{"formula": "Sc2CCl2", "sg": "R-3m", "case": "temperature: 600, doping: 20", "xc": "r2SCAN meta-GGA", "computed band gap with SOC (negative for band overlap) [eV]": 1.11}
{"formula": "AuRbTe", "sg": "Pmma", "case": "temperature: 600, doping: 20", "xc": "r2SCAN's bands with HSE06's correction to the gap (with spin-orbit coupling)", "computed band gap with SOC (negative for band overlap) [eV]": 1.39}
{"formula": "AlGeTe3", "sg": "R-3", "case": "temperature: 300, doping: 19", "xc": "r2SCAN's bands with HSE06's correction to the gap (with spin-orbit coupling)", "computed band gap with SOC (negative for band overlap) [eV]": 1.53}
{"formula": "HfS3", "sg": "P21/m", "case": "temperature: 600, doping: 21", "xc": "r2SCAN's bands with HSE06's correction to the gap (with spin-orbit coupling)", "computed band gap with SOC (negative for band overlap) [eV]": 1.96}